DFT (PBEsol) gives the band of the Mo-N stretch of NH2 bonded to Mo and N (mixed with the skeletal bend at NH bonded to two Mo and N; one mode per cell) at the reacting site after the step N2H4 → NHNH2* + H* (N2H4 dissociates at a bond to H) on θ_O = 0.5 ML on Mo(110), threefold hollow sites, (2×1) (simulation cell of 1.1 nm²) (remark: not checked against measurements; the product may have lower forms) an IR intensity per cell from the dynamic dipole normal to the surface of 0.1 km/mol. DFT (PBEsol) predicts that the band of the antisymmetric Hf-O stretch of O bonded to three Hf and Mo (mixed with the antisymmetric Mo-F stretch of F bonded to Hf and Mo; the lower in wavenumber of 2 such; one mode per cell) at the reacting site after the step O-H* + MoF6 → O-MoF5* + HF on HfO2(-111) (monoclinic, hydroxylated, terminal OH 2.3/nm², bridging OH 2.3/nm²) (simulation cell of 1.3 nm²) (remark: not checked against measurements; other bonds also changed, which the equation doesn't show; the product may have lower forms; less sure, as it couples to atoms that were held) has an IR intensity per cell from the dynamic dipole normal to the surface of 0.6 km/mol. rev-vdW-DF2 gives the band of the in-plane vibration of H bonded to three Rh (the higher in wavenumber of 2 such; one mode per cell) at the reacting site before the step Et* + H* → C2H6 (earlier: C2H6 dissociates at a bond to H) on clean (111) surface of rhodium (simulation cell of 1.0 nm²) (remark: not checked against measurements) an IR intensity per cell from the dynamic dipole normal to the surface of 0.0 km/mol. DFT (PBEsol) gives the band of the symmetric Ge-H stretch of GeH3 bonded to Ge (2 modes per cell) at the reacting site after the step Ge2H6(g) → GeH3* + GeH3* (at two bonded surface atoms (bare Ge and bare Ge)) on H/Si(110) (H-capped everywhere but the reacting site) (simulation cell of 1.3 nm²) (remark: not checked against measurements; the product may have lower forms) an IR intensity per cell from the dynamic dipole normal to the surface of 54 km/mol. rev-vdW-DF2 predicts that the band of the antisymmetric C-H stretch of CH3 bonded to Si (6 modes per cell) at the reacting site before the step O-SiMe3* + AlMe3 → O-AlMe2* + SiMe4 (earlier: SiMe3(NMe2) binds at O-H and loses NMe2 as HNMe2) on alpha-cristobalite SiO2 (101) surface carrying 4.9 × 10¹⁴ single silanols/cm² (simulation cell of 1.6 nm²) (remark: not checked against measurements) has an IR intensity per cell from the dynamic dipole normal to the surface of 14 km/mol. r2SCAN+rVV10 gives the band of the twist of NH2 bonded to two Si (mixed with the Mo-N stretch of N bonded to Mo and Si; one mode per cell) at the reacting site after the step N-H* + MoF6 → N-MoF5* + HF on (0001) surface of β-Si3N4 bearing 6.0 NH2 and 6.0 NH per square nanometer (simulation cell of 1.5 nm²) (remark: not checked against measurements; other bonds also changed, which the equation doesn't show; the product may have lower forms) an IR intensity per cell from the dynamic dipole normal to the surface of 45 km/mol. DFT (PBEsol) predicts that the band of the symmetric Mo-O stretch of O bonded to Ga and Mo (mixed with the Ga-O stretch of O bonded to Ga and Mo; one mode per cell) at the reacting site after the step MoO2Cl2 → MoO2Cl* + Cl* on pristine (010) face of beta-Ga2O3 (simulation cell of 1.4 nm²) (remark: not checked against measurements; other bonds also changed, which the equation doesn't show; the product may have lower forms) has an IR intensity per cell from the dynamic dipole normal to the surface of 52 km/mol. rev-vdW-DF2 gives the band of the skeletal bend at CH bonded to two C and two W (mixed with the skeletal bend at C bonded to two C, N and two W; one mode per cell) at the reacting site after the step aniline → NHPh* + H* (aniline dissociates at a bond to H) on clean (110) surface of tungsten (simulation cell of 1.1 nm²) (remark: not checked against measurements; the product may have lower forms) an IR intensity per cell from the dynamic dipole normal to the surface of 0.0 km/mol. DFT (PBEsol) predicts that the band of the skeletal bend at N bonded to two C and Si (mixed with the skeletal bend at Si bonded to two C, N and O; one mode per cell) at the reacting site before the step O-H* + O-SiMe2(NMe2)* → (O)2SiMe2* + HNMe2 (earlier: SiMe2(NMe2)2 binds at O-H and loses NMe2 as HNMe2) on amorphous InGaZnO4 surface with 6.9 OH groups per nm² (simulation cell of 1.2 nm²) (remark: not checked against measurements; one small patch, and a learned potential made the glass; rough, from few k-points) has an integrated IR absorption intensity per cell, summed over both in-plane polarisations of 34 km/mol. rev-vdW-DF2 gives the band of the wag of SH2 bonded to Zn (the highest in wavenumber of 3 such; one mode per cell) at the reacting site after the step S-H* + MoO2Cl2 → S-MoO2Cl* + HCl on zinc-blende ZnS(110), with one H2S for each top Zn, a third of them split into SH and H (1.2 nm² cell) (remark: not checked against measurements; the product may have lower forms) an IR intensity per cell from the dynamic dipole normal to the surface of 1.2 km/mol. r2SCAN+rVV10 gives the band of the bend of SiH bonded to two Ge and Si (the higher in wavenumber of 2 such; one mode per cell) at the reacting site after the step BH3(g) → BH2* + H* (at the two atoms of one dimer (bare Si and bare Si)) on clean Si0.25Ge0.75(001)-2×1 (simulation cell of 2.5 nm²) (remark: not checked against measurements; the product may have lower forms) an IR intensity per cell from the dynamic dipole normal to the surface of 0.0 km/mol. DFT (PBEsol) gives the band of the bend of OH bonded to three La (mixed with the antisymmetric La-O stretch of OH bonded to three La; the 6th highest in wavenumber of 6 such; 6 modes per cell) on hydroxyl-covered (0001) facet of hexagonal-phase La2O3 (10.0 OH/nm²) (simulation cell of 1.2 nm²) (remark: not checked against measurements; one of several forms of this termination; rough, from few k-points) an integrated IR absorption intensity per cell, summed over both in-plane polarisations of 670 km/mol. rev-vdW-DF2 gives the band of the symmetric Si-C stretch of CH3 bonded to Si (mixed with the Al-O stretch of O bonded to three Al and Si; one mode per cell) at the reacting site after the step SiMe3Cl → SiMe3* + Cl* on Al2O3(0001) (α phase, bare surface) (simulation cell of 1.4 nm²) (remark: not checked against measurements; other bonds also changed, which the equation doesn't show; the product may have lower forms; less sure, as it couples to atoms that were held) an IR intensity per cell from the dynamic dipole normal to the surface of 2.1 km/mol. rev-vdW-DF2 gives the band of the Si-C stretch of CH3 bonded to Si (one mode per cell) at the reacting site before the step SiMe3* → SiMe2* + Me* (earlier: SiMe3(NMe2) dissociates at its bond to NMe2) on bare Ru(0001) (1.0 nm² cell) (remark: not checked against measurements) an IR intensity per cell from the dynamic dipole normal to the surface of 1.8 km/mol. DFT (PBEsol) gives the band of the antisymmetric C-H stretch of CH3 bonded to N (the lower in wavenumber of 2 such; 2 modes per cell) at the reacting site after the step Hf(NMe2)4 → Hf(NMe2)3* + NMe2* on bare Ge(100), with buckled dimers (p(2×2)) (1.3 nm² cell) (remark: not checked against measurements; another conformer than in r2SCAN+rVV10; the product may have lower forms; rough, from few k-points) an integrated IR absorption intensity per cell, summed over both in-plane polarisations of 51 km/mol. rev-vdW-DF2 predicts that the band of the C-H stretch of CH3 bonded to N (the higher in wavenumber of 2 such; 4 modes per cell) at the reacting site after the step Hf(NMe2)4 → Hf(NMe2)3* + NMe2* on clean (111) surface of iridium (simulation cell of 1.0 nm²) (remark: not checked against measurements; the product may have lower forms) has an IR intensity per cell from the dynamic dipole normal to the surface of 50 km/mol. DFT (PBEsol) gives the band of the Hf-O stretch of O bonded to Hf and three Mg (mixed with the Mg-O stretch of O bonded to Hf and three Mg; skeletal bend at Mg bonded to six O; one mode per cell) at the reacting site after the step O-H* + HfCl4 → O-HfCl3* + HCl on hydroxylated MgO(111), with 13.1 bridging OH per nm² (0.9 nm² cell) (remark: not checked against measurements; the product may have lower forms) an IR intensity per cell from the dynamic dipole normal to the surface of 42 km/mol. rev-vdW-DF2 predicts that the band of the symmetric Mo-O stretch of O bonded to Mo and Ti (one mode per cell) at the reacting site after the step MoO2Cl* → MoO2* + Cl* (earlier: MoO2Cl2 dissociates at its bond to Cl) on bare anatase-TiO2(101) (simulation cell of 1.2 nm²) (remark: not checked against measurements; the product may have lower forms) has an IR intensity per cell from the dynamic dipole normal to the surface of 76 km/mol.